First-principles data

The point defect v_Al^{×} (8-fold site) in Hf4Ta2Al3C3 (space group C2/c) (relative to the pure elements, supercell of 24 atoms) was studied in HSE06 (remark: doubtful: it includes the strain energy of another functional's geometry), where its defect formation enthalpy ΔHf equals 3.30 eV.
The point defect Pd_Ga^{×} (4-fold site) in BaPtPd2Ga4 (space group R-3m) (relative to the pure elements, supercell of 32 atoms) was studied in r2SCAN+SOC (remark: doubtful: it includes the strain energy of another functional's geometry), where its defect formation enthalpy ΔHf equals 0.46 eV.